Simulation summary

HSE06+D3(BJ) run on Hf3S3Se2Te (P3m1), As substituting for Te, 1 in 4 finished: near-Fermi-level density of states (DOS, window half-width ≈ 0.4 eV) = 0.073 states/eV per atom
HISS run on TaMo3Si2Ge6 (Pm, monoclinic), point defect Vac(Mo)[0] (next to 7 Ge and 2 Si), 24 atoms per supercell finished: near-Fermi-level density of states (DOS, window half-width ≈ 0.4 eV) = 0.217 states/eV per atom
PBEsol run on CaNiAsN (P4/nmm), Sr substituting for Ca, 1 in 8 finished: near-Fermi-level density of states (DOS, window half-width ≈ 0.4 eV) = 0.378 states/eV per atom
OFR2 run on Mg4NiZn (Fmmm, orthorhombic), point defect Sn(Zn), substituted fraction x = 1/4 finished: near-Fermi-level density of states (DOS, window half-width ≈ 0.4 eV) = 0.400 states/eV per atom
HISS run on Hf3TaSiGe (Aem2, orthorhombic) finished: near-Fermi-level density of states (DOS, window half-width ≈ 0.4 eV) = 0.312 states/eV per atom
WC run on Ta2Pt9Al (P4/mmm, tetragonal), point defect C(i)[0], 24 atoms per supercell finished: near-Fermi-level density of states (DOS, window half-width ≈ 0.4 eV) = 0.488 states/eV per atom
PBEsol run on Rb2MoCl4Br2 (I4/mmm, tetragonal) finished: near-Fermi-level density of states (DOS, window half-width ≈ 0.4 eV) = 0.410 states/eV per atom, spin polarization near EF = 99.44 %, max. atomic spin moment ms = 1.427 μ_B
PBEsol run on Ca3Ag2Zn7 (C2/m, monoclinic), point defect Vac(Ca)[0] (20-fold site), 36 atoms per supercell finished: near-Fermi-level density of states (DOS, window half-width ≈ 0.4 eV) = 0.455 states/eV per atom
r2SCAN run on Mg5La6Ag (Cmmm, orthorhombic) finished: near-Fermi-level density of states (DOS, window half-width ≈ 0.4 eV) = 0.983 states/eV per atom
PBEsol+SOC run on tetrataenite (NiFe) finished: near-Fermi-level density of states (DOS, window half-width ≈ 0.4 eV) = 0.816 states/eV per atom, max. atomic spin moment ms = 2.610 μ_B, maximum on-site orbital magnetic moment (absolute value) = 0.055 μ_B [experiment: Fe0.5Ni0.5 (alloy, Fm-3m): ordered moment 2.6 μB (for Fe, neutron diffraction and magnetometry)]
rMS-RPBEl run on SrInN (P4/nmm, tetragonal) finished: near-Fermi-level density of states (DOS, window half-width ≈ 0.4 eV) = 0.159 states/eV per atom
optB88-vdW run on ordered Ge0.125Si0.875 (R-3m, rhombohedral), point defect Sb(Si) (next to 6 Si), substituted fraction x = 1/28 finished: near-Fermi-level density of states (DOS, window half-width ≈ 0.4 eV) = 0.455 states/eV per atom
r²SCAN+rVV10+SOC run on ordered Hf0.5Zr0.5NiGe2 (P4mm, tetragonal), point defect Y(Zr), substituted fraction x = 1/4 finished: near-Fermi-level density of states (DOS, window half-width ≈ 0.4 eV) = 0.578 states/eV per atom
HSEsol run on Sc2PdCuAl4 (Amm2, orthorhombic), point defect Nb(Sc) (next to 10 Al and 3 Cu), substituted fraction x = 1/8 finished: near-Fermi-level density of states (DOS, window half-width ≈ 0.4 eV) = 0.275 states/eV per atom
rMS-RPBEl run on full-Heusler FeCo2Ge, point defect Zr(Fe), substituted fraction x = 1/8 finished: near-Fermi-level density of states (DOS, window half-width ≈ 0.4 eV) = 0.564 states/eV per atom, spin polarization near EF = -33.81 %, total spin moment ms of the cell = 43.94 μ_B, max. atomic spin moment ms = 3.026 μ_B
SCAN+rVV10 run on L12 TiAl3, point defect Pb(Ti), 25% Pb doping finished: near-Fermi-level density of states (DOS, window half-width ≈ 0.4 eV) = 0.465 states/eV per atom
r²SCAN+SOC run on Ag5Cu3 (Pmm2, orthorhombic), point defect Au(Ag) (next to 7 Ag and 6 Cu), substituted fraction x = 1/20 finished: near-Fermi-level density of states (DOS, window half-width ≈ 0.4 eV) = 0.272 states/eV per atom
HSE06 run on TaNb2Mo3 (P4/mmm, tetragonal), vanadium at the Nb position, substituted fraction x = 1/8 finished: near-Fermi-level density of states (DOS, window half-width ≈ 0.4 eV) = 0.637 states/eV per atom
PBEsol run on beta-Ti3Au (Pm-3n), Mo substituting for Au, 1 in 8 finished: near-Fermi-level density of states (DOS, window half-width ≈ 0.4 eV) = 1.194 states/eV per atom
r2SCAN run on Ba2TiRuO6 (P4/mmm), neutral Ti-on-Ru antisite, 40-atom cell finished: near-Fermi-level density of states (DOS, window half-width ≈ 0.4 eV) = 0.344 states/eV per atom
r2SCAN run on Ag11CuSn3Sb (Pmm2, orthorhombic), point defect Cd(Ag) (site 6 of 6), substituted fraction x = 1/22 finished: near-Fermi-level density of states (DOS, window half-width ≈ 0.4 eV) = 0.248 states/eV per atom
HSE12s run on Rh3BSn (I4/mcm, tetragonal) finished: near-Fermi-level density of states (DOS, window half-width ≈ 0.4 eV) = 0.313 states/eV per atom
HSE12s run on AgAuSn (F-43m, cubic), point defect Vac(Sn)[0], 24 atoms per supercell finished: near-Fermi-level density of states (DOS, window half-width ≈ 0.4 eV) = 0.370 states/eV per atom
BEEF-vdW run on Sc4CoPd2Zn (R-3m, rhombohedral), point defect Vac(Sc)[0] (next to 1 Co, 4 Pd, 6 Sc and 3 Zn), 32 atoms per supercell finished: near-Fermi-level density of states (DOS, window half-width ≈ 0.4 eV) = 0.668 states/eV per atom